DFT results

[PBEsol] FePd7 [Fm-3m], neutral Fe vacancy, 32-atom cell, Fe-rich: formation energy = 1.42 eV
[mBEEF] Au3Ag7Zn [P3, trigonal], neutral Au self-interstitial (Au_i), 33-atom supercell, referenced to the pure elements (remark: doubtful: it includes the strain energy of another functional's geometry): formation energy = -0.48 eV
[LDA] RbGeBr2I [P21/m, monoclinic], neutral I-on-Ge antisite (I_Ge), 30-atom supercell, referenced to the pure elements (remark: doubtful: it includes the strain energy of another functional's geometry): formation energy = 0.51 eV
[r²SCAN+D3(BJ)-ATM+SOC] Mg4La5Al [P4/mmm, tetragonal], neutral Mg-on-Al antisite (Mg_Al), 40-atom supercell, referenced to the pure elements (remark: doubtful: it includes the strain energy of another functional's geometry): formation energy = 0.41 eV
[MACE-MPA-0 (machine-learned potential)] SrLa2Bi9 [P4/mmm, tetragonal], neutral La self-interstitial (La_i), 24-atom supercell, referenced to the pure elements: formation energy = 1.18 eV
[PET-MAD-S 1.6 (machine-learned potential)] Ti6Ge2Si [P31m], neutral Ge vacancy, 54-atom cell, from the pure elements: formation energy = 3.77 eV
[r²SCAN-L] Zr3Ta2Ti3Si8 [Pm], neutral Ta vacancy (site 2 of 2), 32-atom cell, from the pure elements (remark: doubtful: it includes the strain energy of another functional's geometry): formation energy = 1.83 eV
[PBEsol] SrPt2GaGe [P4/nmm, tetragonal], neutral Ga self-interstitial (Ga_i), 30-atom supercell, referenced to the pure elements: formation energy = 1.42 eV
[rMS-RPBEl] TiPt3Se8 [P-3m1, trigonal], neutral Ti-on-Pt antisite (Ti_Pt) (site 1 of 2), 36-atom supercell, referenced to the pure elements (remark: doubtful: it includes the strain energy of another functional's geometry): formation energy = -1.56 eV
[PET-OMat-S (machine-learned potential)] SrMg6Sn2 [P4/mmm, tetragonal], neutral Mg monovacancy (V_Mg) (site 3 of 3), 36-atom supercell, referenced to the pure elements: formation energy = 0.72 eV
[PBEsol] GaAlS3 [R32, rhombohedral], neutral Al self-interstitial (Al_i), 70-atom supercell, referenced to the pure elements: formation energy = 1.06 eV
[PBEsol] zinc-blende LiCl, neutral Li monovacancy (V_Li), 54-atom simulation cell, Cl-rich chemical potentials: formation energy = 1.39 eV